Computed values

| compound | space group | method | mixing enthalpy with respect to P-6m2 In2SeS and P-6m2 Ga2SeS [meV/atom] |
|---|---|---|---|
| ordered In0.5Ga0.5Se0.5S0.5 | P3m1 | LDA | 29.16 |